Compound	System	Functional	Remark	Result
all-amorphous Al2O3-on-In3GaZn2O8 stack	O vacancy with added 2 H (charge +4; 5.7 Å into the amorphous In3GaZn2O8 from the interface; nearest its centre are O at 1.4 Å, In at 1.8 Å and In at 2.1 Å) in a stack	PBEsol on HSE06 geometries	atoms' shifts narrowly missed their lab check; one small model of the interface; includes a wider rearrangement of the stack; the passivant doesn't stay bonded at the defect; the defect has rebonded away from its first site	initial-state In 3d binding-energy shift caused by the defect (one atom 3.2 Å from the defect's centre) 1.21 eV; initial-state O 1s binding-energy shift caused by the defect (one atom 3.3 Å from the defect's centre) 1.13 eV; initial-state In 3d binding-energy shift caused by the defect (one atom 3.5 Å from the defect's centre) 1.39 eV; initial-state O 1s binding-energy shift caused by the defect (one atom 3.5 Å from the defect's centre) 1.89 eV; initial-state O 1s binding-energy shift caused by the defect (one atom 3.9 Å from the defect's centre, the lower in value of 2 sorts there) 0.86 eV; initial-state O 1s binding-energy shift caused by the defect (one atom 3.9 Å from the defect's centre, the higher in value of 2 sorts there) 1.29 eV
all-amorphous Al2O3-on-InGa3Zn2O8 stack	W on Ga's site with added H (charge +3; spin moment 1 μB; 2.7 Å into the amorphous InGa3Zn2O8 from the interface; nearest its centre are H at 1.6 Å, W at 1.6 Å and O at 2.0 Å) in a stack	PBEsol on HSE06 geometries	atoms' shifts narrowly missed their lab check; one small model of the interface; includes a wider rearrangement of the stack; a lower structure may be missing	initial-state In 3d binding-energy shift caused by the defect (one atom 3.1 Å from the defect's centre) 0.75 eV; initial-state Ga 2p binding-energy shift caused by the defect (one atom 3.2 Å from the defect's centre) 0.63 eV; initial-state O 1s binding-energy shift caused by the defect (one atom 3.3 Å from the defect's centre) 0.70 eV; initial-state O 1s binding-energy shift caused by the defect (one atom 3.4 Å from the defect's centre) 0.49 eV; initial-state O 1s binding-energy shift caused by the defect (one atom 3.6 Å from the defect's centre) 1.10 eV; initial-state Zn 2p binding-energy shift caused by the defect (mean over 2 atoms 3.9 Å from the defect's centre) 0.42 eV
all-amorphous HfO2-on-In3GaZn2O8 stack	O vacancy (charge +2; 1.6 Å into the amorphous In3GaZn2O8 from the interface; nearest its centre are Zn at 2.2 Å, O at 2.2 Å and O at 2.3 Å) in a stack	PBEsol on HSE06 geometries	atoms' shifts narrowly missed their lab check; one small model of the interface; includes a wider rearrangement of the stack	initial-state In 3d binding-energy shift caused by the defect (one atom 3.2 Å from the defect's centre) 0.21 eV; initial-state O 1s binding-energy shift caused by the defect (one atom 3.2 Å from the defect's centre) 0.24 eV; initial-state O 1s binding-energy shift caused by the defect (one atom 3.4 Å from the defect's centre) 0.19 eV; initial-state O 1s binding-energy shift caused by the defect (one atom 3.6 Å from the defect's centre) 0.34 eV; initial-state Hf 4f binding-energy shift caused by the defect (one atom 3.7 Å from the defect's centre) 0.30 eV
all-amorphous Al2O3-on-InGaZnO4 stack	O vacancy (charge 0; 6.4 Å into the amorphous InGaZnO4 from the interface; nearest its centre are In at 1.8 Å, Zn at 1.9 Å and In at 2.0 Å) in a stack	PBEsol on HSE06 geometries	atoms' shifts narrowly missed their lab check; one small model of the interface	initial-state In 3d binding-energy shift caused by the defect (one atom 1.8 Å from the defect's centre) 0.47 eV; initial-state Zn 2p binding-energy shift caused by the defect (one atom 1.9 Å from the defect's centre) 0.59 eV; initial-state In 3d binding-energy shift caused by the defect (one atom 2.0 Å from the defect's centre) 0.33 eV; initial-state Zn 2p binding-energy shift caused by the defect (one atom 2.3 Å from the defect's centre) 0.66 eV; initial-state O 1s binding-energy shift caused by the defect (one atom 2.4 Å from the defect's centre) 0.93 eV; initial-state O 1s binding-energy shift caused by the defect (one atom 2.5 Å from the defect's centre) 0.56 eV